compound; symmetry; system; method; remark; result
Nb₅C₂N₃; R-3m, #166; -; r²SCAN; doubtful: it includes the strain energy of another functional's geometry; energy of formation -0.97 eV/atom
Hg2ZnS3; P3m1; -; GGA-PBE; doubtful: the k-mesh, or the interpolation on it, may be too coarse; bulk modulus 54 GPa
Cd₇S₆Se; R3m, #160; -1% biaxial strain parallel to (0001); GGA-PBE; -; "hole mass (harmonic mean over directions) 0.369 m_e; energy relative to the unstrained cell 1.835 meV/atom; mean in-plane stress, positive in tension -0.931 GPa"
PNbSe₄; Cmmm, #65; -; PET-MAD-S 1.6 (machine-learned potential); without LO-TO splitting; top optical phonon 280 cm-1